Calculated properties

1. TiVAl2 (P4/mmm, no. 123), (110) slab, 5.8 Å film: r2SCAN+rVV10 (remark: doubtful) work function Φ 4.28 eV
2. ScNb2Rh9 (P4/mmm, no. 123), neutral niobium antisite on the rhodium site (site 4 of 4), 48-atom cell: r²SCAN N(E) within ~0.4 eV of EF 0.701 states/eV per atom
3. Hf2Co3Ge (P63/mmc), (10-10) surface, 4.3 Å film: r²SCAN surface energy per unit area 2.58 J/m^2
4. LaTaN2O (Pmc21, no. 26), (110) slab, 9.9 Å film: vdW-DF3-opt2 EA 3.91 eV